LaCsP4O12(100) surface (P21), top layer O, then a half-occupied layer of O and PO
functional: DFT (r2SCAN)
energy of occupied surface states above the valence band maximum: 0.90 eV
unoccupied surface-state position below the conduction band edge: 0.63 eV
half the trace of the surface stress tensor (tensile positive): 0.6 N/m

Cu2AlBS4 (I-4), N on S's site, in the growth that favours it most
functional: r2SCAN with HSE06 band edges
remark: further charges may be stable
formation energy with the Fermi level at midgap: 2.33 eV

palladium tetrafluoride (Fdd2), fluorine self-interstitial, in equilibrium with the phases into which the crystal would decompose
functional: r2SCAN with HSE06 band edges
formation energy with the Fermi level at midgap: 2.42 eV

Os4Sr7O19(100) surface (C2/m), top layer 2 O, then Sr
functional: DFT (r2SCAN)
surface energy: 0.67 J/m2